Simulation summary

O-site N (N_O) (next to 2 Sc and 2 Y) in orthorhombic YSc₂O₄ (Cmcm) (1 in 24) was studied in r2SCAN, where its lattice parameter along the a axis equals 3.121 Å, its unit-cell edge length b equals 10.31 Å, its c-axis lattice parameter equals 10.32 Å, its mean dopant–neighbour distance over the 4 closest atoms equals 2.140 Å and its lattice volume change on a per-atom basis equals 0.099 %.

F-site Cl (Cl_F) in tetragonal SrHF (P4/nmm) (1 in 8) was studied in r2SCAN, where its lattice parameter along the a axis equals 4.202 Å, its c-axis lattice parameter equals 5.927 Å, its mean dopant–neighbour distance over the 4 closest atoms equals 2.723 Å and its lattice volume change on a per-atom basis equals 5.860 %.

Within r2SCAN, Cr-site Cu (Cu_Cr) in rhombohedral Mo₇Cr (R3̄m) (1 in 4) is found to have a lattice parameter along the a axis of 8.817 Å, a c-axis lattice parameter of 10.82 Å, a mean dopant–neighbour distance over the 8 closest atoms of 2.733 Å and a lattice volume change on a per-atom basis of 0.109 %.

Within HSE06, YNbN2O (Pmc21) is found to have a lattice parameter along the a axis of 3.625 Å, a unit-cell edge length b of 6.151 Å, a c-axis lattice parameter of 5.789 Å, a D_calc of 5.810 g/cc, an average nearest-neighbor distance of 2.013 Å and a separation of the closest pair of atoms of 1.877 Å.